rhombohedral Na6InF12 (No. 148) was studied in r²SCAN shifted to the HSE06 gap, where its long-wavelength refractive index equals 1.44, its electronic dielectric constant equals 2.07, its 589 nm refractive index equals 1.47, its long-wavelength refractive-index anisotropy equals 0.033, its Δn at 589 nm equals 0.035 and its Abbe number equals 16. C7H6Br2N4Zn (P21/c) was studied in r²SCAN+rVV10 shifted to the HSE06 gap, where its long-wavelength refractive index equals 1.79, its electronic dielectric constant equals 3.19, its 589 nm refractive index equals 1.83, its long-wavelength refractive-index anisotropy equals 0.158, its Δn at 589 nm equals 0.175 and its Abbe number equals 27. tetragonal VOF3 (No. 76) was studied in r²SCAN shifted to the HSE06 gap, where its long-wavelength refractive index equals 1.78, its electronic dielectric constant equals 3.18, its 589 nm refractive index equals 1.82, its long-wavelength refractive-index anisotropy equals 0.015, its Δn at 589 nm equals 0.015 and its Abbe number equals 32. monoclinic Ag8Se2S (No. 8) was studied in r²SCAN shifted to the HSE06 gap, where its long-wavelength refractive index equals 4.42, its electronic dielectric constant equals 19.6, its 589 nm refractive index equals 3.72, its long-wavelength refractive-index anisotropy equals 0.700, its Δn at 589 nm equals 0.424 and its lowest photon energy with direct absorption coefficient α_dir ≥ 1 μm⁻¹ equals 0.67 eV.